Relaxed structures from a DFT study of the gas-phase silylation NbI5 + SiHCl3 → Nb(SiCl3)I4 + HI

They can include metastable forms and fragments. Learned potentials proposed many of the starting structures.

A free molecule (3 Cl, 4 I, 1 Nb and 1 Si atoms, singlet), relaxed in ωB97X-D3(BJ):
9
pbc="F F F"
Nb -0.771 -0.478 0.774
Cl 1.247 2.653 -0.966
Si 1.013 0.635 -0.727
Cl 2.952 0.007 -0.9
Cl -0.081 -0.11 -2.32
I 0.962 -2.41 0.524
I -2.802 -1.811 -0.138
I -0.713 -0.374 3.338
I -1.808 1.888 0.413
